DFT results

scalar-relativistic Hartree-Fock gives the P + Cu system (two neutral atoms in free space) (pair energy minus the sum of the isolated-atom energies, lowest state found) (remark: not checked against measurements) an interaction energy at a separation of 0.5 Å of 839.7 eV, an interaction energy at a separation of 0.6 Å of 487.7 eV, an interaction energy at a separation of 0.7 Å of 277.5 eV, an interaction energy at a separation of 0.8 Å of 157.8 eV, an interaction energy at a separation of 0.9 Å of 93.31 eV and an interaction energy at a separation of 1 Å of 57.69 eV.
rev-vdW-DF2 gives CNC(CH2)NC adsorbed on the Ru(0001) surface precovered with 9.8 × 10^14 O atoms/cm² (A = 1.02 nm²) a nearest surface Ru distance from adsorbate C of 1.92 Å, a maximum C-N bond length within the adsorbate of 1.40 Å, a C–C bond length in the adsorbate of 1.35 Å and a d_C–H of the adsorbed species of 1.09 Å.
r2SCAN on HSE06 geometries predicts that C on Si's site next to a vacancy of O in α-quartz SiO2 [P3221] (charge -1, spin 1/2, about C1 symmetry, nucleus: Si with 3 O at 1.61 to 1.65 Å and 1 C at 1.87 Å, 1.87 Å from the atom with the most spin) (remark: the isotropic part lacks core polarization) has an isotropic hyperfine constant a(²⁹Si) of 71.7 MHz and a ²⁹Si dipolar hyperfine coupling T (A∥ = a_iso + 2T) of -5.76 MHz.
PBE0-D3(BJ) predicts that the gas-phase reaction WOF → WF + O (remark: not checked against measurements) has a Δ_rH(298 K) of 722.6 kJ/mol and a Δ_rS(298 K, 1 bar) of 119 J/(mol K).
RPBE//rev-vdW-DF2 predicts that AlCl3 adsorbed on the Mo (321) facet (remark: the same calculation in rev-vdW-DF2 missed its lab check; some starts fell apart, so it may be short-lived) has an adsorption energy, with more negative values meaning stronger binding of -2.23 eV and a formation energy referenced to solid Al and gas-phase HCl and H2 of -5.12 eV.
DFT-r2SCAN gives interstitial H in MgO [Fm-3m] (charge -1) a d_H–Mg (4 nearest Mg) of 1.76 Å, a harmonic hydrogen–magnesium stretch constant for the 4 closest magnesium atoms of 4.6 eV/Å², a d_H–O (4 nearest O) of 2.08 Å and a harmonic hydrogen–oxygen stretch constant for the 4 closest oxygen atoms of 5.1 eV/Å².
LAK on r2SCAN geometries gives a Ga atom (bonded to 4 O and 1 H; to 4 O without the defect; 1.83 Å from the defect) at an O vacancy holding one H (charge -1; as H on metal; the missing O was bonded to 3 Ga; nearest metals Ga at 1.8 Å, Ga at 1.9 Å, Ga at 2.3 Å, Zn at 3.1 Å and Zn at 3.2 Å) in amorphous GaZnO_x (Ga/Zn = 1/1) (remark: such values missed their lab check; a learned potential made the glass; metals trap two of the electrons, and in HSE06 such forms are almost never as stable as charge +1; the sign means little, as η is near 1) a C_Q (e²qQ/h) of ⁷¹Ga of -19.0 MHz.
r2SCAN on r2SCAN+rVV10 geometries predicts that the adsorbed product of the step Si-H* + SiPh(OMe)3 → Si-SiPh(OMe)2* + MeOH on Si(100)-(2×1), with one H on each dimer atom (coverage 0.85 per nm²) (remark: the product may have lower forms) has a vacuum level (VL) shift due to the adsorbate, referenced to the adsorbate-free surface of -0.35 eV.
RPBE-D3//r2SCAN+rVV10 predicts that Al(CH3)3 on Ge(111) with every top-layer Ge atom capped by one Cl (not dissociated, surface concentration 0.80E14 cm-2) (remark: not checked against measurements) has a ΔE_ads relative to ½ Al2(CH3)6(g) of 0.07 eV.
DFT-r2SCAN gives heavily Ga-doped ZnO (P6₃mc) at a doping level of 8.8×10²⁰ cm⁻³ (2.08% of Zn replaced) (neutral dopants in a periodic supercell, undoped r2SCAN lattice parameters, without SOC) (remark: the same calculation in HSE06 missed its lab check) a calculated ΔE_g (undoped host, same electron density, jellium background) of -0.018 eV, a blue shift of the absorption edge of the undoped host at the same electron concentration in jellium of 1.162 eV, an optical mass of the pristine host at the same free-electron density with compensating jellium of 0.437 m₀ and a bare plasma frequency ω_p of the dopant-free host with equally many electrons in jellium of 1.67 eV.
PBE0-D3(BJ)//ωB97X-D3(BJ) predicts that gaseous C3F3 (name: trifluoropropargyl radical) (remark: this method's mean absolute error is over its lab check's limit) has an adiabatic electron affinity of 1.87 eV.
PBE0-D3(BJ) gives the gas-phase reaction HfEt4 + NH3 → HfEt3(NH2) + C2H6 (remark: not checked against measurements) a ΔH_rxn at 298 K of -121.9 kJ/mol and an entropy change of the reaction at 298 K and 1 bar of 8 J/(mol K).
optB88-vdW//rev-vdW-DF2 predicts that the reaction SiClCH3* → SiCH3* + Cl* on Si-terminated ZrSi2(021) (axes c < a < b) (remark: the same calculation in rev-vdW-DF2 missed its lab check) has an activation barrier relative to the adsorbed reactant of 0.35 eV.
HSE06 on r2SCAN geometries gives a Zn atom (neighbours O at 1.99, 2.02, 2.07, 2.10 and 2.21 Å; nearest metal Ga at 2.88 Å; 4.77 Å from the defect) at an O vacancy (charge +1; the missing O was bonded to 1 In, 1 Ga and 1 Zn; nearest metals Ga at 1.9 Å, Zn at 2.0 Å, In at 2.9 Å, Ga at 3.1 Å and Ga at 3.2 Å) in amorphous multicomponent oxide with In, Ga and Zn cations in a mole ratio of 1:2:1 (remark: not checked against measurements; a learned potential made the glass; the isotropic part lacks core polarization; this form is never the stable one in HSE06) an a_iso(⁶⁷Zn) of 5.7 MHz, a smallest-magnitude principal value of the ⁶⁷Zn hyperfine tensor of 5.1 MHz, a principal value of A(⁶⁷Zn) with the second-largest magnitude of 5.2 MHz and a principal ⁶⁷Zn hyperfine coupling constant of largest magnitude of 6.7 MHz.
HSE06 + Boltzmann transport with a constant mean free path gives Pd1 Sr2 [#62] (r²SCAN meta-GGA geometry, axes labelled c, a, b from longest to shortest) (remark: the same calculation in r2SCAN missed its lab check) an apparent carrier concentration from the magnitude of the mean Hall coefficient at 295 K of 0.542 ×10²² cm⁻³ and a Hall mobility per nm of mean free path at 295 K of 3.06 cm2/V·s.
DFT-HSE06 gives C_Be in wurtzite beryllium oxide [#186] (remark: a further charge may be stable) a max. stable charge state q of 2 e and a minimum stable charge q_min of -4 e.